Within r2SCAN+U, NpTlRbBr6 (No. 163) is found to have an opposite-spin valence band edge below the VBM of 0.03 eV and an opposite-spin conduction band edge above the CBM of 0.83 eV.

Cr2CeCsO8 (No. 12) was studied in r2SCAN+U, where its opposite-spin valence band edge below the VBM equals 2.82 eV and its opposite-spin conduction band edge above the CBM equals 0.03 eV.

Co5Sr6O15 (No. 5) was studied in r2SCAN+U, where its opposite-spin valence band edge below the VBM equals 0.01 eV and its opposite-spin conduction band edge above the CBM equals 0.38 eV.

C26H32Cl2N4NiO2 (No. 2) was studied in r2SCAN+rVV10, where its opposite-spin valence band edge below the VBM equals 0.39 eV and its opposite-spin conduction band edge above the CBM equals 0.85 eV.

C15H11CuN11 (P-1) was studied in r2SCAN+rVV10, where its opposite-spin valence band edge below the VBM equals 0.01 eV and its opposite-spin conduction band edge above the CBM equals 0.63 eV.

Sr2BaF7 (No. 12) was studied in DFT-r2SCAN, where its opposite-spin valence band edge below the VBM equals 0.15 eV and its opposite-spin conduction band edge above the CBM equals 5.71 eV.

Within r2SCAN+U, CeAcB2O6 (No. 15) is found to have an opposite-spin valence band edge below the VBM of 2.50 eV and an opposite-spin conduction band edge above the CBM of 0.71 eV.

Fe15O16 (No. 12) was studied in r2SCAN+U, where its opposite-spin valence band edge below the VBM equals 0.10 eV and its opposite-spin conduction band edge above the CBM equals 0.25 eV.